Mn3OF5 in C2/m, temperature: 300 K | r2SCAN+U | cubic force at classical thermal amplitudes (% of harmonic): 21 | percentage of the inverse lifetime of heat-carrying phonons due to four-phonon collisions: 10 | percentage of lattice thermal conductivity from wave-like tunnelling: 14
Ba6SnNb4O18 in R-3m, temperature: 600 K | r2SCAN meta-GGA | cubic force at classical thermal amplitudes (% of harmonic): 22 | percentage of the inverse lifetime of heat-carrying phonons due to four-phonon collisions: 16 | percentage of lattice thermal conductivity from wave-like tunnelling: 38